platinum gallium germanide PtGaGe (space group F4̄3m), neutral gallium vacancy, 24-atom supercell by HSE (remark: doubtful) → average DOS within approximately ±0.4 eV of the Fermi level 0.351 states/eV per atom
Ba2CN2Br2 (space group C2/m), (010) surface, 11.5 Å film by HSEsol → computed bandgap energy 4.03 eV
Ni₂PTe₂ (space group P6₃/mmc), iron replacing nickel, 1 in every 12 substituted by r2SCAN+D3(BJ) → average DOS within approximately ±0.4 eV of the Fermi level 0.532 states/eV per atom
ruthenium gold oxide RuAu₂O₅ (space group I4mm) by rev-vdW-DF2 → average DOS within approximately ±0.4 eV of the Fermi level 0.304 states/eV per atom
Pt-Rh-Ni-Al compound Pt₃RhNi₂Al₆ (space group I4mm) by SevenNet-0 (machine-learned potential) → E_form -0.89 eV/atom
Mn5NiS8 (space group I-4m2), Co substituting for Mn (6-fold site), 1 in 10 by GAM → average DOS within approximately ±0.4 eV of the Fermi level 0.491 states/eV per atom, spin polarisation of the electronic states near the Fermi level 39.96 %, net magnetic moment of the simulation cell (spin only) 13.89 μ_B, highest spin magnetic moment among all atomic sites 3.788 μ_B
yttrium copper telluride YCuTe₂ (space group P2/m), antimony replacing tellurium (next to 2 Cu), 1 in every 16 substituted by r²SCAN → length of lattice vector a 6.869 Å, b-axis lattice constant 4.334 Å, c-axis lattice parameter 7.498 Å, mean dopant-site bond length (CN = 2) 2.525 Å, relative change in volume per atom -0.524 %
In₄S₃Se₃ (space group C2), (100) surface, 19.6 Å thick by PET-MAD-S 1.6 (machine-learned potential) → surface energy γ 0.38 J/m2